{"compound": "MgPtGa", "space_group": "F4̄3m, cubic", "method": "DFT (PBEsol)", "crystallographic density D_x [g/cm^3]": 8.70, "electronic density of states at the Fermi level N(E_F) [per eV per atom]": 0.44}
{"compound": "TlAgSe", "space_group": "Pnma", "method": "r2SCAN meta-GGA", "crystallographic density D_x [g/cm^3]": 8.74, "E_hull (compound itself excluded from the hull) [meV/atom]": -9, "E_coh per atom [eV per atom]": 2.81, "experiment": "density 8.93 g/cm³ (TiNiSi type, X-ray diffraction)"}
{"compound": "β-tin monoselenide", "space_group": "Cmcm, orthorhombic", "method": "vdW-DF-cx", "crystallographic density D_x [g/cm^3]": 6.35, "E_hull (compound itself excluded from the hull) [meV/atom]": 7, "experiment": "SnSe (orthorhombic, Pnma): density 6.179 g/cm³ (300 K)"}
{"compound": "TiSiAs4O14", "space_group": "C2", "method": "r2SCAN+D4", "crystallographic density D_x [g/cm^3]": 4.30, "E_hull (compound itself excluded from the hull) [meV/atom]": 46}
{"compound": "Cu₃TaTe₂Se₂", "space_group": "Cmm2, orthorhombic", "method": "r2SCAN meta-GGA", "crystallographic density D_x [g/cm^3]": 6.61, "E_hull (compound itself excluded from the hull) [meV/atom]": 1, "E_coh per atom [eV per atom]": 4.12}
{"compound": "Na₂PdAg₃", "space_group": "R3̄m, rhombohedral", "method": "DFT (PBE)", "crystallographic density D_x [g/cm^3]": 6.37, "E_hull (compound itself excluded from the hull) [meV/atom]": -24, "E_coh per atom [eV per atom]": 2.39, "electronic density of states at the Fermi level N(E_F) [per eV per atom]": 0.27}
{"compound": "PdCu₄Al₂", "space_group": "C2/m, monoclinic", "method": "r2SCAN meta-GGA", "crystallographic density D_x [g/cm^3]": 7.77, "E_hull (compound itself excluded from the hull) [meV/atom]": 43, "E_coh per atom [eV per atom]": 4.18, "electronic density of states at the Fermi level N(E_F) [per eV per atom]": 0.25}
{"compound": "Nd₂CoGaO₆", "space_group": "R3̄, rhombohedral", "system": "spin polarization neglected", "method": "r2SCAN+U", "crystallographic density D_x [g/cm^3]": 7.71}
{"compound": "RbHS", "space_group": "P4/nmm", "method": "r2SCAN+rVV10", "crystallographic density D_x [g/cm^3]": 2.89, "E_hull (compound itself excluded from the hull) [meV/atom]": 26, "E_coh per atom [eV per atom]": 2.98}
{"compound": "CaBiI", "space_group": "P4/nmm", "method": "r2SCAN+rVV10", "crystallographic density D_x [g/cm^3]": 6.45, "E_hull (compound itself excluded from the hull) [meV/atom]": 25, "E_coh per atom [eV per atom]": 3.29, "electronic density of states at the Fermi level N(E_F) [per eV per atom]": 0.23}
{"compound": "BaNi₂Sb₂", "space_group": "I4/mmm, tetragonal", "method": "DFT (PBEsol)", "crystallographic density D_x [g/cm^3]": 7.54, "electronic density of states at the Fermi level N(E_F) [per eV per atom]": 0.55}
{"compound": "Sr₅Hg₇Ti₁₂O₃₆", "space_group": "Imm2, orthorhombic", "method": "r2SCAN meta-GGA", "crystallographic density D_x [g/cm^3]": 7.11, "E_hull (compound itself excluded from the hull) [meV/atom]": 36, "E_coh per atom [eV per atom]": 5.51}
{"compound": "TiTa₂B₄", "space_group": "Immm, orthorhombic", "method": "r2SCAN meta-GGA", "crystallographic density D_x [g/cm^3]": 10.65, "E_hull (compound itself excluded from the hull) [meV/atom]": 15, "E_coh per atom [eV per atom]": 7.45, "electronic density of states at the Fermi level N(E_F) [per eV per atom]": 0.18}
{"compound": "yttrium niobate", "space_group": "P2/c, monoclinic", "method": "r2SCAN meta-GGA", "crystallographic density D_x [g/cm^3]": 5.57, "E_hull (compound itself excluded from the hull) [meV/atom]": -109, "E_coh per atom [eV per atom]": 7.11, "experiment": "YNbO4 (C2/c): density 5.52 g/cm³"}
{"compound": "CsLiF₂", "space_group": "C2/c, monoclinic", "method": "r2SCAN meta-GGA", "crystallographic density D_x [g/cm^3]": 4.17, "E_hull (compound itself excluded from the hull) [meV/atom]": -5, "E_coh per atom [eV per atom]": 4.02}
{"compound": "Ta₂Co₃Si", "space_group": "P6₃/mmc, hexagonal", "method": "r2SCAN+rVV10", "crystallographic density D_x [g/cm^3]": 12.65, "E_hull (compound itself excluded from the hull) [meV/atom]": 7, "E_coh per atom [eV per atom]": 6.49, "electronic density of states at the Fermi level N(E_F) [per eV per atom]": 0.92}
{"compound": "CaZnN", "space_group": "P4/nmm, tetragonal", "method": "r2SCAN meta-GGA", "crystallographic density D_x [g/cm^3]": 4.23, "E_hull (compound itself excluded from the hull) [meV/atom]": 137, "electronic density of states at the Fermi level N(E_F) [per eV per atom]": 0.37}
{"compound": "tetragonal PbTiO3", "space_group": "P4mm", "method": "r2SCAN meta-GGA", "crystallographic density D_x [g/cm^3]": 7.60, "E_hull (compound itself excluded from the hull) [meV/atom]": -27, "E_coh per atom [eV per atom]": 5.75, "experiment": "density 7.999 g/cm³ (tetragonal, single crystal)"}
{"compound": "LaMg₄Cu", "space_group": "P6̄2m, hexagonal", "method": "r2SCAN meta-GGA", "crystallographic density D_x [g/cm^3]": 3.56, "E_hull (compound itself excluded from the hull) [meV/atom]": 11, "E_coh per atom [eV per atom]": 2.57, "electronic density of states at the Fermi level N(E_F) [per eV per atom]": 0.63}
{"compound": "Mo2GaC MAX phase", "space_group": "P63/mmc", "method": "r2SCAN meta-GGA", "crystallographic density D_x [g/cm^3]": 8.58, "E_hull (compound itself excluded from the hull) [meV/atom]": 45, "E_coh per atom [eV per atom]": 5.55, "electronic density of states at the Fermi level N(E_F) [per eV per atom]": 0.54, "experiment": "density 8.79 g/cm³ (theoretical density from lattice parameters)"}
{"compound": "Li₃CaCu₂", "space_group": "Cmmm, orthorhombic", "method": "r2SCAN meta-GGA", "crystallographic density D_x [g/cm^3]": 2.92, "E_coh per atom [eV per atom]": 2.39, "electronic density of states at the Fermi level N(E_F) [per eV per atom]": 0.45}
{"compound": "Rb3LuGe3O9", "space_group": "Pna21", "method": "r2SCAN meta-GGA", "crystallographic density D_x [g/cm^3]": 4.46, "E_hull (compound itself excluded from the hull) [meV/atom]": 14, "E_coh per atom [eV per atom]": 4.98}
{"compound": "SrCaAg₂P₂", "space_group": "P3̄m1, trigonal", "method": "r2SCAN+rVV10", "crystallographic density D_x [g/cm^3]": 5.17, "E_hull (compound itself excluded from the hull) [meV/atom]": 14, "E_coh per atom [eV per atom]": 3.80}
{"compound": "NiSi₂AsP₂", "space_group": "Imm2, orthorhombic", "method": "DFT (PBEsol)", "crystallographic density D_x [g/cm^3]": 3.91, "electronic density of states at the Fermi level N(E_F) [per eV per atom]": 0.21}